Simulation summary

According to HISS, Al on Hf's site next to a vacancy of O in monoclinic HfO2 (space group P21/c) (on the O site with 4 Hf neighbours at a mean 2.20 Å, net spin 1 μB at charge 0 and 0 μB at charge -1, in a metastable form at charge 0) (remark: such values missed their lab check) has a vertical PL energy, conduction band electron captured by the defect at q = 0 of 0.71 eV and a vertical electron photoionization energy of the defect in charge state -1 of 2.83 eV.